{"compound": "BiScSrBaO6", "space_group": "R3", "method": "LDA", "remark": "doubtful: it includes the strain energy of another functional's geometry", "E_mix (ref. Ba2ScBiO6 and Sr2ScBiO6, both R-3) [meV atom⁻¹]": 10.70}